[DFT (PBEsol)] Co2TiAg (space group Pmm2), on the lattice of Co2NiAg: electronic DOS in a window of about ±0.2 eV centered on the Fermi energy = 1.094 states/eV per atom, mean carrier speed at the Fermi energy = 2.401 10⁵ m/s, spin polarisation near the Fermi level = -9.75 %, largest local magnetic moment (spin contribution) = 0.937 μ_B, direction-averaged Drude plasma frequency = 4.149 eV, direction-averaged ρλ = 8.519 10⁻¹⁶ Ω m²
[DFT (PBEsol)] TaSi3C4 (space group P3m1): electronic DOS in a window of about ±0.2 eV centered on the Fermi energy = 0.311 states/eV per atom
[DFT (PBEsol)] Hf4CN3 (space group Cmmm), +3% uniaxial strain along [100], other dimensions held: electronic DOS in a window of about ±0.2 eV centered on the Fermi energy = 0.255 states/eV per atom, strain-induced change in total energy = 15.89 meV/atom, applied uniaxial stress (σ > 0 for tension) = 14.25 GPa
[DFT (PBEsol)] Bi2Zn3 (space group #224), under an applied pressure of 1.5 GPa (remark: doubtful): electronic DOS in a window of about ±0.2 eV centered on the Fermi energy = 0.272 states/eV per atom
[MS2] CuO2Sn, ultrathin sheet (remark: doubtful): electronic DOS in a window of about ±0.2 eV centered on the Fermi energy = 0.215 states/eV per atom
[DFT (PBEsol)] CdZn5As4 (space group P-42m), on the lattice of CdZn5P4 (remark: doubtful): electronic DOS in a window of about ±0.2 eV centered on the Fermi energy = 0.142 states/eV per atom
[DFT (PBEsol)] V6BiSb (space group P-6m2), +1% biaxial strain in the (11-20) plane: electronic DOS in a window of about ±0.2 eV centered on the Fermi energy = 0.822 states/eV per atom
[PBE+D3(BJ)] 1T-PtSe2 (space group #164), uniaxial strain ε = -2.4% along [1-100]: electronic DOS in a window of about ±0.2 eV centered on the Fermi energy = 0.236 states/eV per atom, strain-induced change in total energy = 4.832 meV/atom, applied uniaxial stress (σ > 0 for tension) = -3.168 GPa
[DFT-LDA] ZrTi3NbN5 (space group I4mm), +3% biaxial strain in the (001) plane, other dimensions held: electronic DOS in a window of about ±0.2 eV centered on the Fermi energy = 0.479 states/eV per atom
[DFT (PBE)] NbO6Sr2Ti (space group #123), (001) biaxial strain, ε = -1% (remark: doubtful: the k-mesh, or the interpolation on it, may be too coarse): electronic DOS in a window of about ±0.2 eV centered on the Fermi energy = 0.199 states/eV per atom
[r²SCAN+rVV10] O6RuSr2Zr (space group #123), under an applied pressure of 8 GPa (remark: doubtful): electronic DOS in a window of about ±0.2 eV centered on the Fermi energy = 0.194 states/eV per atom, largest local magnetic moment (spin contribution) = 1.458 μ_B
[DFT (PBE)] AgAu (space group #6), [010]–[001] shear strain: +0.75%: electronic DOS in a window of about ±0.2 eV centered on the Fermi energy = 0.256 states/eV per atom
[r2SCAN meta-GGA] LaSb2As3 (space group P-6m2), -0.75% biaxial strain in the (10-10) plane: electronic DOS in a window of about ±0.2 eV centered on the Fermi energy = 0.295 states/eV per atom, strain-induced change in total energy = 1.071 meV/atom, direction-averaged in-plane stress σip (positive for tension) = -0.783 GPa
[r2SCAN meta-GGA] AgCu4NiSn2 (space group #6), (010) biaxial strain, ε = +1.6%: electronic DOS in a window of about ±0.2 eV centered on the Fermi energy = 0.330 states/eV per atom, strain-induced change in total energy = 2.982 meV/atom, direction-averaged in-plane stress σip (positive for tension) = 2.249 GPa
[DFT (PBEsol)] NiZnPCl, sheet: electronic DOS in a window of about ±0.2 eV centered on the Fermi energy = 0.683 states/eV per atom, spin polarisation near the Fermi level = -71.95 %, largest local magnetic moment (spin contribution) = 1.096 μ_B
[TPSS] hexagonal B2Nb: electronic DOS in a window of about ±0.2 eV centered on the Fermi energy = 0.343 states/eV per atom, mean carrier speed at the Fermi energy = 8.295 10⁵ m/s
[rSCAN] AgGaH6K2 (space group #225), under an applied pressure of 3 GPa: electronic DOS in a window of about ±0.2 eV centered on the Fermi energy = 0.085 states/eV per atom
[WC] delta-NNb (remark: doubtful): electronic DOS in a window of about ±0.2 eV centered on the Fermi energy = 0.431 states/eV per atom
[DFT-LDA] CrS4V (space group #187), (0001) biaxial strain, ε = -0.75%: electronic DOS in a window of about ±0.2 eV centered on the Fermi energy = 0.482 states/eV per atom, largest local magnetic moment (spin contribution) = 0.001 μ_B
[DFT (PBEsol)] Co2Mn2N (space group #65): electronic DOS in a window of about ±0.2 eV centered on the Fermi energy = 0.722 states/eV per atom, largest local magnetic moment (spin contribution) = 2.363 μ_B
[DFT (PBEsol)] In2AlAsSb2 (space group F222), +3% biaxial strain in the (001) plane, other dimensions held: electronic DOS in a window of about ±0.2 eV centered on the Fermi energy = 0.426 states/eV per atom, strain-induced change in total energy = 17.88 meV/atom, direction-averaged in-plane stress σip (positive for tension) = 3.710 GPa
[DFT (PBE)] MnFePtCo5 (space group Pmmm), +2% uniaxial strain along [010], other dimensions held: electronic DOS in a window of about ±0.2 eV centered on the Fermi energy = 1.181 states/eV per atom, spin polarisation near the Fermi level = -48.10 %, largest local magnetic moment (spin contribution) = 3.125 μ_B, strain-induced change in total energy = 4.395 meV/atom, applied uniaxial stress (σ > 0 for tension) = 5.866 GPa
[DFT (PBE)] Mn2PdZn (space group #123), (001) biaxial strain, ε = +1.2% (remark: not the ground state): electronic DOS in a window of about ±0.2 eV centered on the Fermi energy = 0.617 states/eV per atom, mean carrier speed at the Fermi energy = 4.522 10⁵ m/s, spin polarisation near the Fermi level = -39.25 %, largest local magnetic moment (spin contribution) = 3.662 μ_B, strain-induced change in total energy = 0.862 meV/atom, direction-averaged in-plane stress σip (positive for tension) = 0.993 GPa
[WC] LiRh2Sn (space group #225): electronic DOS in a window of about ±0.2 eV centered on the Fermi energy = 0.304 states/eV per atom, mean carrier speed at the Fermi energy = 7.286 10⁵ m/s